We ran vdW-DF2 on VNbO5 in Pmc21 (remark: doubtful: it relaxed to a cell whose proportions differ from the given one's by over 8%) and found that its CBM effective mass is 1.28 m0. We ran PBEsol on Pb<sub>4</sub>Zr<sub>2</sub>HfTiO<sub>12</sub> in No. 38 and found that its cell volume per atom is 13.8 Å³/atom. When Ga<sub>3</sub>P<sub>2</sub>Sb in No. 156 is calculated with PET-MAD-S 1.6 (machine-learned potential), the formation energy is -0.35 eV atom⁻¹. When Se at the Cl position (Se<sub>Cl</sub>) in calcium chloride in No. 166 (1 in 32) is calculated with r²SCAN+D3(BJ), the lattice constant a is 4.125 Å, the lattice parameter c is 16.60 Å, the avg. dopant–NN distance (3 neighbors) is 3.025 Å and the volume change per atom is -0.491 %. When Pb2RuSnO6 in I4/m is calculated with r²SCAN+rVV10, the density of states within about 0.4 eV of the Fermi energy is 0.235 states/eV per atom, the near-E<sub>F</sub> spin polarization is -89.44 % and the maximum local spin moment is 1.460 μ_B. We ran PBE on the (100) surface of Ga6P5As in C2 (5.9 Å film) and found that its electron affinity is 4.87 eV. When Sr<sub>2</sub>HfZrO<sub>6</sub> in No. 12 is calculated with MACE-MPA-0 (machine-learned potential), the bulk modulus B<sub>0</sub> is 154 GPa. When the neutral In vacancy (V<sub>In</sub>) (site 2 of 2) in InGaAlSb<sub>3</sub> in No. 1 (24-atom cell) is calculated with PBEsol, the mean outward NN displacement Δr around the defect is -0.442 Å and the maximum displacement of a host atom from its unrelaxed position is 0.518 Å. We ran PBEsol on the (10-10) surface of CV2 in P-3m1 (7.5 Å film) and found that its mean nearest-neighbour (NN) spacing is 1.980 Å, its separation of the film's two opposite outermost atomic planes is 6.063 Å and its shortest interatomic distance is 1.942 Å. When an Au<sub>3</sub>In<sub>2</sub>Ga<sub>4</sub>(10-10) slab in No. 164 (7.7 Å film) is calculated with PBE+D3(BJ), the work function is 4.14 eV. We ran r2SCAN on the (010) surface of HfVO4 in Cmmm (6.6 Å film) and found that its ionization potential is 5.38 eV. We ran LDA on a cesium chloride(110) slab in No. 221 (11.2 Å film) and found that its mean nearest-neighbour (NN) spacing is 3.403 Å, its separation of the film's two opposite outermost atomic planes is 8.373 Å and its shortest interatomic distance is 3.398 Å. We ran PET-OMat-S (machine-learned potential) on Br substituting for S in Mg2SSe in C2/m (under -2.4% of biaxial strain in the (11-20) plane ({110} on the underlying cubic axes), 1 in 9) and found that its substitutional energy is 1.26 eV. When the (100) surface of ThNi2P2 in P4/nmm (6.1 Å film) is calculated with PBEsol, the calculated E<sub>g</sub> is 0.00 eV. When AuAg<sub>3</sub> in No. 65 is calculated with LDA, the lattice constant a is 5.678 Å, the cell length b is 8.036 Å and the lattice parameter c is 2.834 Å. We ran HSE06@PBE on an ordered AlP<sub>0.5</sub>As<sub>0.5</sub>(11-20) slab in No. 156 (11.8 Å film) and found that its calculated minimum direct energy gap is 2.311 eV.